Simulation summary

InGaZnO4 (amorphous), In atom (neighbours O at 2.13, 2.13, 2.14 and 2.16 Å; H at 1.78 Å; nearest metal Zn at 2.99 Å; 1.78 Å from the defect) at an O vacancy holding two H (charge 0; as two H on metals; the missing O was bonded to 1 In, 1 Ga and 1 Zn; nearest metals Ga at 1.9 Å, Zn at 2.3 Å, In at 2.5 Å, Ga at 2.8 Å and Ga at 3.1 Å); r2SCAN ΔSCF (remark: not checked against measurements; a learned potential made the glass; includes a lasting rearrangement of the glass); core-level In 3d binding-energy shift (relative to its element's mean in the defect-free film) 0.21 eV